DFT-r2SCAN run on SrCaSi4 (space group I-4m2) finished: interband imaginary permittivity ε″ at 3 eV = 11, interband imaginary permittivity ε″ at 5 eV = 7.7
DFT-r2SCAN run on RhPdPt14 (space group Amm2) finished: N(EF) with SOC = 1.58 per eV per atom
DFT-r2SCAN run on Mg3Ag12Ga (space group P4/mmm) finished: CIE 1976 lightness = 92, CIE 1976 a* coordinate = 0.00, b* (CIELAB color) = 19, CIELAB chroma = 19
r2SCAN+rVV10 run on TlOsCl5 (space group P-1) finished: Os–Cl nearest-neighbor distance = 2.30 Å, Tl–Cl nearest-neighbor distance = 3.24 Å
DFT-r2SCAN run on BiAlO3 (space group R-3c) finished: atomic volume = 11 Å3/atom
DFT-r2SCAN run on Ir3Pd (space group I4/mmm) finished: resistivity–mean free path product along the worst axis = 8.85 ×10⁻¹⁶ Ω m²
r2SCAN+rVV10 run on Sb3AsS6 (space group Pmc21) finished: ratio of bulk to shear moduli (K/G) = 1.70, longitudinal acoustic velocity = 3.38 km s⁻¹, shear wave velocity = 1.94 km s⁻¹, average sound velocity = 2.16 km s⁻¹, ΘD = 223 K, minimum lattice thermal conductivity = 0.49 W/(m K)
DFT-r2SCAN run on YRh6P4 (space group P-6) finished: CIE 1976 lightness = 76, CIE 1976 a* coordinate = -1, b* (CIELAB color) = 0.00, CIELAB chroma = 1